First-principles data

Crystal; Symmetry; Case; Functional; ΔV_rel(He_i) [Å³]; net cell magnetic moment change ΔM for one added He atom [μB]
V2Si; I422; interstitial He; r2SCAN; 5.8; 0.20